Ti-Nb compound Ti₄Nb₃ (I4/mmm), (101) slab, 9.7 Å film; HSEsol; calculated band gap: 0.0 eV
Zn4Al3 (P63/m), neutral Zn vacancy (next to 3 Al and 9 Zn), 28-atom cell, Al-rich; HSE06 (remark: doubtful: it includes the strain energy of another functional's geometry); defect formation enthalpy ΔHf: 0.1 eV
Sc6SbSe5 (C2/m); HSE06; DOS within ~0.4 eV of EF: 0.454 states/eV per atom
La-Ir-Ga compound La₂Ir₃Ga (R3̄m), neutral Ga antisite on the Ir site, 24-atom cell, from the pure elements; r2SCAN; defect formation enthalpy ΔHf: 0.6 eV
scandium zinc chromium oxide (ScZnCrO₄) (Imma); LDA+U; calculated largest gap near EF: 2.599 eV; calculated electronic gap between occupied and empty levels: 2.599 eV
NbPd14Ag (P4/mmm), Zn substituting for Pd (site 1 of 5), 1 in 28; HSE06; ΔE_sub: -1.5 eV
Cu-In compound CuIn₅ (I4/mcm), Au incorporated on the Cu sublattice, 1 in 4; r2SCAN; DOS within ~0.4 eV of EF: 0.368 states/eV per atom
niobium tungsten silicide (Nb₂WSi₂) (P4/mbm), (100) slab, 13.1 Å film; LDA; E_vac − EF: 4.6 eV
Pd-Cu-Sn compound Pd₄CuSn (C2/m), (010) slab, 8.6 Å film; HSE06 (remark: doubtful: it includes the strain energy of another functional's geometry); surface energy: 1.3 J/m^2
FePt4 (I4/m), (110) surface, 4.3 Å film; r2SCAN; ⟨dNN⟩: 2.586 Å; vertical distance between the film's topmost and bottommost nuclei: 3.028 Å; minimum distance between any two atoms: 2.565 Å
Mn-Co-Al compound MnCo₂Al, thin film exposing the (110) face, about 10 Å thick, with Sn for the outermost Al; HSE06; calculated band gap: 0.0 eV
LiSrBO₃ (P2₁/c), Si incorporated on the B sublattice, 1 in 4; HSE06; calculated largest gap near EF: 2.411 eV; calculated electronic gap between occupied and empty levels: 2.411 eV; total spin magnetic moment of the cell: 1 μB; largest single-site spin moment (m_max): 0.084 μB; vs experiment: LiSrBO3 (P21/c): optical gap 5.81 eV (powder, Gd-doped phosphor study, sol-gel, diffuse reflectance)
Ca₂Zn₂SiGe (P6̄m2); LDA (remark: doubtful: the average over energy may be far from the value at the Fermi level itself, and can even change the other way); DOS within ~0.4 eV of EF: 0.284 states/eV per atom
V-Cr-Co compound V₂CrCo (P4/mmm); r2SCAN (remark: doubtful); transverse acoustic velocity vT in polycrystalline form: 2.909 km/s; θD from elastic constants: 423.9 K
scandium zirconium niobium carbide (ScZr₂NbC₄) (Imma); PET-OMAD-S (machine-learned potential); V/N: 12 Å³ per atom
chalcopyrite-type zinc germanium phosphide, Ti incorporated on the Ge sublattice, 1 in 8; r2SCAN; ΔE_sub: -0.6 eV